Computed values

[r2SCAN molecular dynamics] adsorbate-free buckled-dimer Si(100)-p(2×2) surface, one impact of a neutral 35 eV Ar atom, incident along the normal, aimed at a point 0.1 Å from the highest Si atom, on a line that passes 0.10 Å from Si at the top and 1.82 Å from Si 1.4 Å below the top, slab at 0 K, depths below the host's highest atom, negative above it (remark: one trajectory, not a mean): gain in potential energy (at 81.6 fs) = 17.34 eV, gain in potential energy (at 162.9 fs) = 21.99 eV, gain in potential energy (at 240 fs) = 18.02 eV, gain in potential energy (at 296.8 fs) = 16.23 eV, gain in potential energy (at 350.8 fs) = 14.51 eV, gain in potential energy (at 392.8 fs) = 13.00 eV